Calculated properties

When an unsupported (100) nanosheet comprising 8 cationic layers of t-ZrO2 (P42/nmc) (top and bottom surfaces each with 1 O swapped for as many NH per 37 Å², Miller indices of the 3.6 × 3.6 × 5.2 Å cell) is calculated with HSE06 on r²SCAN+rVV10 geometries (remark: not checked against measurements; it may have no barrier to the lower form; sensitive to the arrangement of H; only metastable; the k-mesh can miss a band edge), the ionisation potential averaged over the two faces is 6.46 eV, the Eea averaged over the two sides is 1.58 eV and the calculated energy band gap (counting any surface states) is 4.88 eV. We ran one-shot HSE06 on r²SCAN+rVV10 orbitals and geometries on a free-standing (100) film of 8 cation layers cut from tetragonal (P42/nmc) HfO2 (indexed on a 3.6 × 3.6 × 5.2 Å cell, with 2 × (O replaced by 2 F) on each face per 37 Å² cell) (remark: this method missed its lab check; it may have no barrier to the lower form; only metastable; the k-mesh can miss a band edge) and found that its E_vac − E_VBM(bulk) averaged over both surfaces is 10.68 eV.